- amorphous InGaZnO4 (cooled at 270 K/ps), O atom (bonded to 1 In and 2 Ga; 2.58 Å from the defect) at an O vacancy (charge 0; the missing O was bonded to 1 In, 2 Ga and 1 Zn; nearest metals Ga at 1.5 Å, Zn at 1.7 Å, Ga at 2.4 Å, In at 2.5 Å and In at 3.5 Å): r2SCAN (remark: such values missed their lab check; a learned potential made the glass) ¹⁷O quadrupolar coupling constant C_Q 5.39 MHz, electric field gradient asymmetry parameter 0.78